When solid Fe(C10H14O2)(CO)3 (C10H14O2 has SMILES CC(=O)OC1=CCC(C)(C)C=C1) (molecular crystal, sp. gr. P21/c, Z(primitive) = 4) is calculated with r²SCAN+rVV10//rev-vdW-DF2 (remark: the same calculation in rev-vdW-DF2 missed its lab check on differences between like compounds), the static sublimation energy (no vibrations) is 115.0 kJ/mol and the sublimation enthalpy at 298 K (estimated as the static energy minus 2RT) is 110.0 kJ/mol.

When solid Fe(C11H19Si)2 (C11H19Si has SMILES CC1(C)C=C[C-]([Si](C)(C)C)C=C1) (molecular crystal, sp. gr. P21/c, Z(primitive) = 8) is calculated with r²SCAN-D4//rev-vdW-DF2 (remark: the same calculation in rev-vdW-DF2 missed its lab check on differences between like compounds), the static sublimation energy (no vibrations) is 109.0 kJ/mol, the sublimation enthalpy at 298 K (estimated as the static energy minus 2RT) is 104.0 kJ/mol and the D4 dispersion part of the static sublimation energy is 84.9 kJ/mol.